Simulation summary

Within PBEsol, Co2Ge4NbNi2W3 (space group Pm, #6) is found to have a theoretical band-gap energy of 0.0 eV.